Computed values

Fe6PtPdNi2 (P4mm), (110) face, 3.7 Å film by PBEsol -> specific surface energy 2.42 J m⁻²
PbCdSn2Se2S2 (C2/m) by PET-MAD-S 1.6 (machine-learned potential) -> G_VRH 22.30 GPa, Young's modulus (Voigt–Reuss–Hill average) 58.09 GPa, largest normal-mode wavenumber at the simulation cell's Brillouin-zone center 214.7 cm-1, Poisson's ratio from the Hill-averaged bulk and shear moduli 0.303, longitudinal acoustic velocity (polycrystalline average) 3.531 km/s, shear sound speed (polycrystalline) 1.878 km/s
GaAlCl4 (P21/c), (001) face, 4.7 Å film by r²SCAN -> specific surface energy 0.05 J m⁻²
TlTaSe3 (Pnma) by r2SCAN+D3(BJ)-ATM -> E_form -0.77 eV atom⁻¹
ZrRuAl (Cmcm), (100) face, 6.1 Å film by HSE06 (remark: doubtful: it includes the strain energy of another functional's geometry) -> specific surface energy 2.18 J m⁻²
Sr4IrO6 (R-3c) by r²SCAN -> net spin moment 0.09 Bohr magnetons per atom
BaZnS2O8 (P-3), neutral O vacancy (4-fold site), 36-atom cell, from the pure elements by r²SCAN -> formation enthalpy 3.16 eV
SiSSe (P21/c), free-standing 2D crystal, 3 layers by HISS (remark: doubtful: the cell may not be fully relaxed) -> computed E_gap 4.32 eV
CaTi2IrO8 (Cmmm), neutral O vacancy defect (next to 2 Ti), 24-atom cell by r²SCAN -> largest displacement magnitude among host-lattice atoms 0.728 Å
Zn4S3Se (Cm), neutral Se vacancy defect (site 1 of 2), 32-atom cell, from the pure elements by rev-vdW-DF2 (remark: doubtful: it includes the strain energy of another functional's geometry) -> formation enthalpy 3.06 eV
CrIr2 (P-62m), neutral Ir vacancy defect (13-fold site), 27-atom cell, Cr-rich by HSE06 (remark: doubtful: it includes the strain energy of another functional's geometry) -> formation enthalpy 3.05 eV
Sc4Rh2PtGa (R-3m), Zn-for-Ga substitution, 1 in 4 by SG4 -> density of states N(E) averaged over approximately EF ± 0.4 eV 0.560 states/eV per atom
Nb2Ru, slab model of the (001) surface, about 10 Å thick, with Ta for the outermost Nb by r²SCAN -> computed E_gap 0.00 eV
Ag2CuInS4 (I-4), neutral Li at an interstitial site, 32-atom cell by r2SCAN-L -> density of states N(E) averaged over approximately EF ± 0.4 eV 0.617 states/eV per atom
FeSi (Pm-3m), (110) face, 17.4 Å film by rMS-RPBEl -> density of states N(E) averaged over approximately EF ± 0.2 eV 0.246 states/eV per atom
Cd2Zn2Se3Te (R3m), (11-20) face, 6.3 Å film by HISS+SOC -> computed minimum vertical band gap 2.598 eV
Hf2RuAu6 (C2/m), (001) face, 12.4 Å film by r2SCAN+SOC -> density of states N(E) averaged over approximately EF ± 0.2 eV 0.325 states/eV per atom
Ag4CdGe2S7 (Cc), Ca-for-Ag substitution (site 4 of 4), 1 in 8 by r2SCAN+rVV10 (remark: doubtful: it includes the strain energy of another functional's geometry) -> substitution energy -2.75 eV
K2HTiF7 (P21/m), O substituting for F (site 2 of 5), 1 in 28 by DD-r2SCANH (remark: doubtful: the result may have an error that comes from the set-up or the analysis) -> maximum local spin moment 0.721 μ_B
RhPt3 (Pm-3m), (111) face, 9.0 Å film by PBEsol -> WF 5.70 eV
Y3Ag3SnSe8 (R-3m), Cd substituting for Ag, 1 in 6 by r²SCAN -> substitution energy -0.91 eV
YIr3 (C2/m), (100) face, 12.9 Å film by optPBE-vdW -> WF 4.57 eV
Hf2TaSe4Te2 (C2/m), sheet, 1 layer by rVV10 -> density of states N(E) averaged over approximately EF ± 0.2 eV 0.422 states/eV per atom
In6AsSb5 (Amm2) by r²SCAN (remark: doubtful: it includes the strain energy of another functional's geometry) -> E_form -0.05 eV atom⁻¹
FeAl3Si2 (I4cm), neutral Fe vacancy defect, 24-atom cell by vdW-DF-cx -> density of states N(E) averaged over approximately EF ± 0.4 eV 0.339 states/eV per atom
Pt2Zn3Sn2 (P63/mmc), neutral Pt antisite on the Zn site (9-fold site), 42-atom cell by WC -> density of states N(E) averaged over approximately EF ± 0.4 eV 0.283 states/eV per atom
FeSi-type RuGe, Cl-for-Ge substitution, 25% Cl by TPSS (remark: doubtful: a missing or small moment may come from starting with too little spin, or none) -> total magnetization of the cell 0.001 μ_B, maximum local spin moment 0.000 μ_B
SrPd2In (R-3m) by SevenNet-0 (machine-learned potential) (remark: without LO-TO splitting) -> ω_max(Γ) 157 cm-1
chalcopyrite AgInSe2 (I-42d), (110) surface, 8.6 Å film by LDA -> ionization potential 5.87 eV
La2PdNi3Ga4 (P-4m2), neutral Ga vacancy defect (site 2 of 3), 30-atom cell, from the pure elements by r²SCAN -> formation enthalpy 2.22 eV
Ga6AsN5 (P31m) by PET-MAD-S 1.6 (machine-learned potential) -> volume per atom 12.9 Å^3/atom
Ta3Ru4Cu (Pmmm), neutral B at an interstitial site, 32-atom cell by BEEF-vdW -> density of states N(E) averaged over approximately EF ± 0.4 eV 0.557 states/eV per atom